First-principles data

When K2Sc2Bi2Se in I4/mmm, #139 is calculated with DFT-HSE06, the electronic density of states near the Fermi level (within about 0.4 eV) is 0.176 states/eV per atom. When Au_Pd in ScPd in Pm-3m, #221 (1 in 16) is calculated with DFT-r2SCAN, the unit cell dimension a is 3.301 Å, the mean dopant-site bond length (CN = 8) is 2.882 Å and the relative change in volume per atom is 0.530 %.